First-principles data

* Sc2Sn3N4 (P21/m): r2SCAN+rVV10 ρ 6.16 g/cm^3, E_hull (compound itself excluded from the hull) 113 meV/atom, crystal binding energy relative to isolated atoms 5.12 eV/atom, density of states at the Fermi level 0.10 per eV per atom
* Co6ZnAl (P4/mmm): DFT (r2SCAN) E_f -0.10 eV/atom
* InZr2TiN5 (Cm): DFT (r2SCAN) volume per atom 14.6 Å^3/atom
* VRuAs (F-43m): DFT (r2SCAN) ρ 7.93 g/cm^3, E_hull (compound itself excluded from the hull) -1 meV/atom, crystal binding energy relative to isolated atoms 5.08 eV/atom
* MnO(OH)·H2O (P1): r2SCAN+U (remark: the magnetic order is undecided) magnetization M 0.19 Bohr magnetons per atom
* CaSmAlTiO6 (Pc): B3LYP ρ 5.44 g/cm^3, E_hull (compound itself excluded from the hull) 49 meV/atom
* beryllium arsenide (Ia-3): DFT (r2SCAN) magnetization M 0.00 Bohr magnetons per atom
* PtIrBr7 (C2221): r2SCAN+rVV10 magnetization M 0.00 Bohr magnetons per atom
* HfMo2O5 (P-1): r2SCAN+rVV10 magnetization M 0.00 Bohr magnetons per atom
* ScVO3 (Pnma): r2SCAN+U elastic shear modulus 82 GPa, elastic modulus (E) 217 GPa
* Mg3O2(TeO3) (P-1): r2SCAN+rVV10 ρ 4.09 g/cm^3, E_hull (compound itself excluded from the hull) 149 meV/atom, crystal binding energy relative to isolated atoms 4.76 eV/atom
* Ag2ScRuO5 (C2/m): DFT (r2SCAN) magnetization M 0.11 Bohr magnetons per atom
* Ni4Pd5 (I4/mmm): DFT (r2SCAN) magnetization M 0.56 Bohr magnetons per atom
* SrNiC (P42/mmc): DFT (r2SCAN) ρ 4.91 g/cm^3, E_hull (compound itself excluded from the hull) 229 meV/atom, crystal binding energy relative to isolated atoms 4.62 eV/atom, density of states at the Fermi level 0.30 per eV per atom
* NbGe6 (P-1): DFT (r2SCAN) E_f -0.03 eV/atom
* Ti4C (Pmn21): DFT (r2SCAN) volume per atom 14.9 Å^3/atom